Crystal; Symmetry; System; Theory; Result
tetragonal lutetium sulfide LuS2(100) slab; P4/nmm, no. 129; -; r2SCAN+rVV10; ionization potential (IP) 5.60 eV
triclinic thallium indium fluoride TlInF6; P1, no. 1; -; DD-r2SCANH with spin-orbit coupling; energy by which the lowest direct gap exceeds the band gap with the DD-r2SCANH functional 0.00 eV
tetragonal AuAlGeTe4; I-4, no. 82; -; HSE06+D3; average volume per atom 29.4 Å3/atom
tetragonal ordered RbTa0.5Nb0.5O3; I4mm, no. 107; -; r2SCAN meta-GGA; total magnetic moment per atom 0.00 μB/atom
trigonal ordered Mg0.5Zn0.5Se0.5S0.5; P3m1, no. 156; -; HSE06 hybrid DFT; "theoretical minimum vertical gap between the valence and conduction bands 3.05 eV; mass density 3.62 g/cc; decomposition energy (negative if stable) 19 meV/atom"
monoclinic AlVTe2O8; P21/c, no. 14; -; r2SCAN+D4; "lattice thermal conductivity along the a axis at 300 K from the Boltzmann transport equation with r2SCAN 2.61 W/mK; κ_L along b at 300 K (r2SCAN, phonon BTE) 3.77 W/mK; c-axis lattice thermal conductivity at 300 K from the Boltzmann transport equation with r2SCAN 3.56 W/mK; Γ_4ph/Γ_total of heat-carrying phonons at 300 K (r2SCAN, BTE) 7.0 %; phonon mean free path at 50% cumulative lattice thermal conductivity at 300 K (BTE, r2SCAN) 33.8 nm; κ_L (avg., isotopically pure, 300 K, r2SCAN-BTE) 3.18 W/mK"
tetragonal aluminum tin telluride Al2SnTe4; I4, no. 79; -; r2SCAN meta-GGA; theoretical VBM–CBM gap 1.43 eV
tetragonal hafnium tantalum telluride HfTa2Te2; I4mm, no. 107; -; r2SCAN+rVV10; "mass density 11.49 g/cc; decomposition energy (negative if stable) 133 meV/atom; atomization energy per atom 6.13 eV atom⁻¹; density of states at the Fermi energy 0.36 per eV per atom"
monoclinic strontium bismuth oxide SrBi2O4; C2/c, no. 15; -; r2SCAN with the gap of HSE06, with independent particles; "k_film(193 nm) 1.09; film RI at 193 nm 2.24"
ScRhTe; F-43m; temperature: 300; HSE06 hybrid DFT; "κ_L along the highest-κ_L direction (BTE, HSE06, 300 K) 14.68 W/mK; mean phonon thermal conductivity κ_ph at 300 K for isotopically pure material (Boltzmann transport, HSE06) 14.99 W/mK; fraction of the scattering of heat-carrying phonons arising from four-phonon (4ph) processes in an HSE06 Boltzmann transport calculation at 300 K 4.8 %; thermal-conductivity-weighted median phonon mean free path at 300 K from HSE06 BTE calculations 49.9 nm; lattice thermal conductivity along the a axis at 300 K from the Boltzmann transport equation with HSE06 14.68 W/mK; HSE06-BTE κ_l ∥ b at 300 K 14.68 W/mK"
Sr3SnI2; C2/c; -; perturbation theory (r2SCAN); high-frequency dielectric constant used as input to AMSET 8.6
tetragonal LiYAlVN4; I-4, no. 82; -; r2SCAN meta-GGA; enthalpy of formation -1.34 eV atom⁻¹